{"compound": "monoclinic Na2CoSnO4 (sodium cobalt tin oxide)", "space_group": "C2/m", "system": "biaxial ε∥ = -1%, (001) plane", "method": "PET-OMat-S (machine-learned potential)", "energy difference ΔE with respect to the unstrained lattice [meV per atom]": 1.413, "mean in-plane normal stress in the tension-positive convention [GPa]": -1.977}
{"compound": "orthorhombic TiW2NbSi4 (titanium tungsten niobium silicide)", "space_group": "Pmm2", "system": "uniaxial strain ∥ [100]: +1.6%", "method": "PET-OMat-S (machine-learned potential)", "energy difference ΔE with respect to the unstrained lattice [meV per atom]": 0.722, "uniaxial tensile stress (negative in compression) [GPa]": 0.919}
{"compound": "4H-silicon carbide", "system": "biaxial ε∥ = +1%, (0001) plane", "method": "PET-OMAD-S (machine-learned potential)", "energy difference ΔE with respect to the unstrained lattice [meV per atom]": 3.637, "mean in-plane normal stress in the tension-positive convention [GPa]": 5.524}
{"compound": "orthorhombic ordered CaMg1.75Zn0.25", "space_group": "Amm2", "system": "biaxial ε∥ = +1%, (001) plane", "method": "MACE-MPA-0 (machine-learned potential)", "energy difference ΔE with respect to the unstrained lattice [meV per atom]": 1.040, "mean in-plane normal stress in the tension-positive convention [GPa]": 0.602}
{"compound": "monoclinic ordered Ge0.5Si2.5N4", "space_group": "Pm", "system": "biaxial ε∥ = +1.5%, (001) plane", "method": "MACE-MPA-0 (machine-learned potential)", "energy difference ΔE with respect to the unstrained lattice [meV per atom]": 6.479, "mean in-plane normal stress in the tension-positive convention [GPa]": 6.164}
{"compound": "monoclinic potassium hexabromostannate", "space_group": "P2_1/c", "system": "biaxial ε∥ = -1.5%, (001) plane", "method": "DFT (PBEsol)", "energy difference ΔE with respect to the unstrained lattice [meV per atom]": 0.605, "mean in-plane normal stress in the tension-positive convention [GPa]": -0.169}
{"compound": "rhombohedral ordered NiGe0.25Si0.75", "space_group": "R3", "system": "biaxial ε∥ = +3%, (10-10) plane", "method": "PET-OMat-S (machine-learned potential)", "energy difference ΔE with respect to the unstrained lattice [meV per atom]": 13.12, "mean in-plane normal stress in the tension-positive convention [GPa]": 5.729}
{"compound": "hexagonal gallium nitride", "system": "biaxial ε∥ = -1%, (0001) plane", "method": "GFN1-xTB (tight binding)", "energy difference ΔE with respect to the unstrained lattice [meV per atom]": 1.766, "mean in-plane normal stress in the tension-positive convention [GPa]": -2.224}